DFT results

We ran r²SCAN ΔSCF on r²SCAN+rVV10 geometries on a surface Al atom (bonded to F and 2 N, and to F of the adsorbate; 1.8 Å below the adsorbate-free surface's top heavy atom) beside reacted CF2 (split into C (on Al and N) and 2 × F (on Al)) on AlN(0001), with three F for every four top Al atoms (coverage 1.00 per nm²) (remark: its lab check passed, but had no case like this; the slab has an unscreened polarization field; other products may be lower) and found that its final-state (screening) part of the Al 2p3/2 shift (relative to the substrate's own line) is 0.63 eV.